Calculated properties

| crystal | space group | case | functional | result |
|---|---|---|---|---|
| PdAs₂ | I4/mmm | - | LDA (VWN) | electronic density of states near the Fermi level (within about 0.2 eV) 0.411 states/eV per atom; average electron speed at the Fermi level 7.892 10⁵ m/s |
| CaNiZnP₂ | I4̄m2 | (100)-oriented surface, 3.9 Å film | r²SCAN | E_surf 0.75 J/m2 |